Calculated properties

r²SCAN+U gives La4Mo2O11 (P4_2/n) an O 2p electron count per atom (filled states) of 4.8 and an occupied O 2p band centre relative to the VBM of -3.04 eV. r2SCAN predicts that NbV2Ir3 (P4/mmm) has a σ_abs/V for a small spherical nanoparticle in water at λ = 400–700 nm of 7.8 μm²/μm³ and a σ_abs/V for a small spherical nanoparticle in water at λ = 700–1350 nm of 4.4 μm²/μm³. r2SCAN gives TaCoRhCu (Pmmm) a D(EF) of 0.17 per eV per atom. r²SCAN+rVV10 predicts that FrAsS3 (Immm) has a formation energy relative to the convex hull of 32 meV atom⁻¹, a D_calc of 4.12 g cm⁻³ and a formation energy per atom including spin-orbit coupling of -0.598 eV per atom. r2SCAN predicts that Y3PtZn3Ge2 (P-62m) has a minimum Pt–Zn interatomic distance of 2.66 angstrom, a minimum Zn–Ge interatomic distance of 2.73 angstrom and a minimum Y–Pt interatomic distance of 2.87 angstrom. r2SCAN gives TaGeSb (P4/nmm) (remark: metallic, and in good metals electrons carry most of the heat) an electronic thermal conductivity LσT at 300 K (Wiedemann–Franz) of 16 W m⁻¹ K⁻¹, a Pugh ratio (K/G) of 1.53, a speed of sound (longitudinal) of 4.86 km/s, a vt of 2.87 km/s, an average acoustic velocity of 3.18 km/s, a θ_Debye of 355 K and a κ_min of 0.83 W m⁻¹ K⁻¹. r2SCAN predicts that Na2CuF5 (Imm2) has a b-axis hole mass mh,b of 13 m_0, a hole effective mass along [001] of 14 m_0 and a hole effective mass along the a axis of 50 m_0. r2SCAN predicts that SrMg2ZnGa (I4mm) has a real relative permittivity (n² − k²) at 633 nm of -13 and an imaginary part of the dielectric constant at a wavelength of 633 nm of 17. r2SCAN gives the 121Sb Mössbauer spectrum of InGeSbO6 (P4_2nm) an isomer shift at Sb nuclei (InSb standard) of 8.26 mm/s, a quadrupole coupling eQV_zz at the Sb site of 1.81 mm/s, a Vzz at the Sb nucleus of -4.14 ×10²¹ V/m² and a ηQ(Sb) of 0.18. r2SCAN predicts that Y4Ni3Ru (P4/mmm) has an ε2^inter(0.5 eV) of 61, an ε2^inter(0.75 eV) of 43, an ε2^inter(1 eV) of 33, an ε2^inter(1.25 eV) of 22, an ε2^inter(1.5 eV) of 15 and an ε2^inter(2 eV) of 12. r2SCAN predicts that LaScAu2 (P4/mmm) has a minimum Sc–Au interatomic distance of 2.89 angstrom and a minimum La–Au interatomic distance of 3.31 angstrom. r2SCAN predicts that Rb2LaF6 (P-62m) has a width of the hyperbolic region of 0.00 eV and a mean interband ε″ (800–2500 nm) of 1.7. r²SCAN+rVV10 gives C16H20O3S (Cc) a hole effective mass along the a axis of 1.9 m_0. r²SCAN+rVV10 gives NpOF3 (C2/m) a V/N of 14.8 Å³/atom. r2SCAN predicts that 6H-Ba3GdRu2O9 has a largest magnetic moment from the spin density integrated over an atomic sphere of 6.81 Bohr magnetons and a stabilization energy of the best altermagnetic state over the best competing magnetic state of -3.5 meV per magnetic atom. r2SCAN gives Cr2Ni5Ir2 (P-1) a shortest Ni–Ni bond length of 2.49 angstrom, a minimum Ni–Ir interatomic distance of 2.50 angstrom and a minimum Cr–Ir interatomic distance of 2.53 angstrom.